DFT results

According to HSE06 ΔSCF on r²SCAN+rVV10 geometries, a surface Zn atom (bonded to 3 O, and to O of the adsorbate; 1.6 Å below the adsorbate-free surface's top heavy atom) beside intact adsorbed CoCp(CO)2 on pristine am-InGaZnO<sub>4</sub> surface (coverage = 0.86/nm2) (remark: its lab check passed, but had no case like this; one small patch, and a learned potential made the glass; its calibration, in a metal, may not carry over; a bond of the surface opens) has a Zn 2p3/2 core-level binding energy (CLBE, from the surface's pre-adsorption vacuum level, aligned to one measured peak) of 1027.51 eV.

At the r²SCAN level, an O atom (bonded to 2 Ga and 1 Zn at 1.81 to 1.99 Å) (the lower in coupling of 2 such) in non-crystalline Ga-Zn oxide of metal composition Ga:Zn = 1:2 (defect-free, melt-quenched sample 1) (remark: such values missed their lab check; a learned potential made the glass) shows a C_Q (e²qQ/h) of ¹⁷O of 4.88 MHz and an electric field gradient asymmetry parameter of 0.48.

At the transition-state theory on rev-vdW-DF2//r²SCAN+rVV10 level, the reaction O-H* + HfCl4 → O-HfCl3* + HCl at a full inhibitor layer of bis(dimethylamino)dimethylsilane (bound by SiMe2(NMe2)2 + H* → SiC4H12N* + C2H7N; 1.7 per nm²) on amorphous HfO<sub>2</sub> with 6.7 OH per 100 Å² of surface (surface cell area 1.19 nm², p = 10 Pa) (remark: not checked against measurements; one patch of a glass that a learned potential made; other bonds change too; with estimated vibrations) shows a log k<sub>b</sub> (base 10, backward reaction, s⁻¹) at 250 °C of -3.8, an activation energy from the local Arrhenius slope for gaseous product desorption at 250 °C of 0.29 eV and a decadic logarithm of the rate constant for release of the gaseous product from the surface in s⁻¹ at 250 °C of 11.4.

According to r²SCAN+rVV10, a shorted MIM capacitor with a wurtzite Al<sub>0.67</sub>Sc<sub>0.33</sub>N(0001) dielectric and Pt(111) electrodes (8 cation planes thick, ordered alloy with zigzag chains of the rarer cation, fcc Pt strained to fit the film, abrupt single-domain model, with 1/3 H added for each outermost cation at its top interface, polarized away from the top interface) (remark: the same calculation in HSE06 missed its lab check) has an electron barrier height for polarization directed away from the interface of 2.00 eV, an n-type SBH (polarization into the interface) of 2.18 eV, a φ<sub>Bp</sub> at the interface where P points from the electrode into the film of 1.36 eV and a hole Schottky barrier height with polarization pointing toward the interface of 1.17 eV.

According to HSE06 on r²SCAN geometries, an O atom (bonded to 1 In and 2 Zn; 3.44 Å from the defect) at an O vacancy (charge 0; the missing O was bonded to 2 In and 2 Zn; nearest metals In at 1.5 Å, Zn at 1.9 Å, In at 2.6 Å, Zn at 3.0 Å and Zn at 3.0 Å) in non-crystalline In-Zn oxide of metal composition In:Zn = 1:2 (remark: such values missed their lab check; a learned potential made the glass) has a C_Q (e²qQ/h) of ¹⁷O of 3.68 MHz.

At the HSE06 level, a zirconium–oxygen defect pair (Zr<sub>Si</sub>–O<sub>i</sub>) in alpha-quartz SiO<sub>2</sub> (charge +2, spin 1, about C1 symmetry, nucleus: O with 2 Si at 1.62 Å, 2.85 Å from the atom with the most spin) shows a ¹⁷O A<sub>iso</sub> of -2.16 MHz, an electron–nuclear dipolar coupling constant T for ¹⁷O (A∥ = A<sub>iso</sub> + 2T) of -1.10 MHz, a ¹⁷O quadrupole coupling constant of -5.34 MHz, an asymmetry parameter η of 0.30, a net unpaired spin inside the atomic Voronoi polyhedron of 0.009 electrons and a spin-up minus spin-down s occupation in the atom's PAW sphere of 0.001 electrons.

According to r²SCAN, one hydrogen atom introduced into the amorphous TaN structure (before zero-point correction, for one supercell, atom in its lowest-energy position 1.88 Å, 2.06 Å and 2.22 Å from three nearby Ta atoms) (remark: not checked against measurements; a learned potential made the glass) has an energy of solution per solute atom at the most favorable site with respect to gas-phase H<sub>2</sub> of -0.55 eV.

According to rev-vdW-DF2, solid Zr(C7H7)(C5H4Me) (C7H7 has SMILES C1=CC=C[CH-]C=C1) (molecular crystal, SG P21/c, 4 f.u./primitive cell) (remark: this method missed its lab check on differences between like compounds; this functional's sublimation energies depend on the pseudopotentials) has a static energy of sublimation ΔE<sub>sub</sub>, phonons and molecular vibrations excluded of 107.0 kJ mol⁻¹, an enthalpy of sublimation at 298 K of 101.3 kJ mol⁻¹, a crystal dissociation energy into unrelaxed monomers of 108.8 kJ mol⁻¹ and a ΔE<sub>intra</sub> (crystal conformation → relaxed gas-phase conformation) of -1.8 kJ mol⁻¹.

At the HSE06//r²SCAN+rVV10 level, a rearranged form of bare β-Ga2O3(010), after replacing 2.9 O per nm² by S (1.37 nm² surface cell) shows a vacuum potential energy step change from the unmodified surface, relative to the deep-slab potential of 0.20 eV.

According to r²SCAN-D4//ωB97X-D3(BJ), gaseous NiI (name: nickel monoiodide) (remark: not checked against measurements; the double hybrid and the other functionals disagree; a ground state's spin is unsure; probably a little low, as the bonds to iodine come out too short) has an anion VDE of 1.78 eV.

At the RPBE//rev-vdW-DF2 level, cyclo[C(CH<sub>2</sub>CH<sub>3</sub>)(SiH<sub>3</sub>)CHCHCHCH] on Ru/Si-terminated RuSi(110) in the CsCl structure type (remark: the same calculation in rev-vdW-DF2 missed its lab check) shows an adsorbate binding energy (negative = attractive) of -0.60 eV and a ΔE<sub>f</sub> (vs. CH<sub>4</sub>(g), SiH<sub>4</sub>(g), H<sub>2</sub>(g)) of 7.72 eV.

According to r²SCAN, a chlorine substitutional on silicon in Rh<sub>2</sub>Si (rhodium silicide) (Pnma, orthorhombic) (remark: not checked against measurements) has a formation energy relative to the most stable Cl site in the extreme Rh-rich limit, where a native defect has zero formation energy of 0.00 eV, a formation energy relative to the most stable Cl site in the extreme Si-rich limit, where a native defect has zero formation energy of 1.88 eV and an E<sub>f</sub> − E<sub>f</sub>,min for Cl sites at mid-range chemical potentials of 0.00 eV.

According to r²SCAN, wurtzite GaN alloyed with Zn and W at 12.5% and 4.17% of the cation sites, respectively (fully relaxed, single Ga<sub>40</sub>Zn<sub>6</sub>W<sub>2</sub>N<sub>48</sub> SQS) (remark: not checked against measurements) has a static relative permittivity ε<sub>r</sub> normal to c at constant strain of 10.87 and an ε<sub>∥</sub>(0) for E ∥ c at fixed strain of 12.74.

At the r²SCAN-D4//ωB97X-D3(BJ) level, the gas-phase dissociative electron attachment e⁻ + SnCl(OEt) → Sn(OEt)⁻ + Cl (remark: not checked against measurements) shows a thermochemical threshold at 0 K of 3.13 eV.

According to r²SCAN on r²SCAN+rVV10 geometries, the reaction Si-N + H2O → Si-OH + H-N of one molecule with one Si-N bond in amorphous-phase Hf<sub>2</sub>Si<sub>2</sub>O<sub>5</sub>N<sub>2</sub> (lowest obtained in a survey of bonds of the same type) (remark: the same calculation in r2SCAN+rVV10 missed its lab check on reaction energies; a learned potential made the glass; the search is unsure in glasses with a metal) has an energy change on reaction, starting from the free gas and the gas-free glass (negative when favoured) of -2.15 eV.

According to B2GP-PLYP-D3(BJ)//ωB97X-D3(BJ), gaseous SeO2Cl (name: chlorodioxoselenium) (remark: not checked against measurements) has a first vertical ionization energy of 11.74 eV, an adiabatic ionization energy (rearranged cation) of 9.61 eV, a vertical electron affinity EA_v of 3.94 eV and an anion VDE of 4.86 eV.

At the DLPNO-CCSD(T)/CBS//B3LYP-D4 plus ωB97M-V/SMD solvation level, the hydrolysis of the Si–C bond in Si(OH)<sub>3</sub>-CH<sub>2</sub>SiH<sub>3</sub> (a cluster model of SiC or SiCO) by water in aqueous solution (pure water, 3 explicit water molecules added, via the associative pathway) (remark: this method missed its lab check) shows a Gibbs free energy of the reactant complex relative to the separated reactants at 25 °C of 12.8 kJ mol⁻¹, a ΔG(INT) vs. separated reactants (adduct, 25 °C) of 118.7 kJ mol⁻¹, a second transition-state free energy at 25 °C for silicon–carbon bond cleavage with 2 hydrogen transfers, referenced to infinitely separated reactants of 194.1 kJ mol⁻¹ and a free energy of the product complex with respect to the isolated reactants at 25 °C of -66.8 kJ mol⁻¹.

According to ωB97X-D3(BJ), the gas-phase abstraction pathway from SiH<sub>3</sub>N(CH<sub>3</sub>)<sub>2</sub> + O to SiH<sub>2</sub>N(CH<sub>3</sub>)<sub>2</sub> + OH has a distance between the Si and H atoms of the reacting bond in the first reactant of 1.49 Å, a MBO of the reacting Si–H bond in reactant 1 of 0.95 and a q(Si) (Hirshfeld, reactant 1) of 0.34 e.

At the r²SCAN+rVV10 level, a shorted MIM capacitor with a wurtzite AlN(0001) dielectric and Ta(110) electrodes (8 cation planes thick, bcc Ta strained to fit the film, abrupt single-domain model, planes counted from the interface that the polarization points away from) (remark: not checked against measurements) shows a polar cation–anion offset (out of plane, cation plane no. 1) of 0.59 Å, a polar cation–anion offset (out of plane, cation plane no. 2) of 0.60 Å, a polar cation–anion offset (out of plane, cation plane no. 3) of 0.60 Å, a polar cation–anion offset (out of plane, cation plane no. 4) of 0.60 Å, a polar cation–anion offset (out of plane, cation plane no. 5) of 0.60 Å and a polar cation–anion offset (out of plane, cation plane no. 6) of 0.60 Å.

According to optB88-vdW//rev-vdW-DF2, the decomposition of surface-bound Al(CH<sub>3</sub>)<sub>2</sub>I to surface-bound Al(CH<sub>3</sub>)<sub>2</sub> and iodine adatom on Mo(111) (remark: the same calculation in rev-vdW-DF2 missed its lab check) has an E<sub>a</sub> from the adsorbed reactant of 0.05 eV and an apparent activation energy relative to the gas-phase reactant of -3.34 eV.

According to PBEsol, C at the Ir(111)/bcc Ta(110) coincidence interface (0.77 nm² of interface per solute atom, supercell with 6:5 surface cells, rotation angle 19.5°, in-plane strains in Ta of 0.8% and -1.3%) (remark: not checked against measurements; an idealized interface, with no sites tried inside the Ta) has a solute binding energy at the most stable site relative to an interstitial site in bulk Ir, negative if bound of -2.54 eV.

According to r²SCAN+rVV10 on rev-vdW-DF2 geometries, an ordered monolayer of the carboxylic acid C13H23F3O2 (R-COOH → RCOO* + H*, R = 12,12,12-trifluorododecyl, H* on a surface anion) on unmodified Cu<sub>2</sub>O (111) surface (2-molecule cell, 2.15 molecules/nm²) (remark: not checked against measurements; a non-stoichiometric surface may be more stable; protons moved, so the layer isn't quite the equation's product; includes a rearrangement of the surface) has a SAM formation energy per molecule vs the unfunctionalized surface and gas-phase precursor (negative if exothermic) of -2.34 eV.

At the r²SCAN + transition-state theory with a kT/h prefactor level, a regular Si-Si bond near the interface of nitrided SiO2 on Si(001) (1.2 Å into the Si from interface 1, total charge +1, reaction: Si-H-Si → Si-Si + H on a nearby anion) (remark: one path at one site in one model; not checked against measurements) shows a log10 of the zero-point-energy-corrected forward reaction frequency in Hz (s⁻¹) at 125 °C of -13.1, a log10 of the zero-point-energy-corrected forward reaction frequency in Hz (s⁻¹) at 400 °C of -2.2, a log10(k<sub>rev</sub>/s⁻¹) with zero-point energy correction at 125 °C of -4.7 and a log10(k<sub>rev</sub>/s⁻¹) with zero-point energy correction at 400 °C of 2.7.

At the HSE06 ΔSCF on r²SCAN geometries level, a silicon–hydrogen defect pair (Si<sub>Ge</sub>–H<sub>i</sub>) in Ge (at the measured lattice, charge -1, atom: Si with 1 H at 1.57 Å and 4 Ge at 2.39 to 2.66 Å, part of the defect) (remark: such values missed their lab check; one k-point can split like atoms by about 0.3 eV; the frozen core may make Si's shifts 10 to 20% too large) shows a Si 2p binding energy minus that of silicon substituting for germanium in charge state 0 of -0.44 eV.